Simulation summary

reaction Rh(C2H4)2(acac)* → Rh(C2H4)2* + acac* on Rh(211) precovered with 5.6 Al per nm², 1.78 nm² cell, acac: acetylacetonate by harmonic transition-state theory on optB88-vdW//rev-vdW-DF2 (remark: the same calculation in rev-vdW-DF2 missed its lab check on clean surfaces' barriers; may be too fast, as any rise to the separated fragments isn't counted) => log10 of the reaction probability per collision from the gas (300 °C) 0.0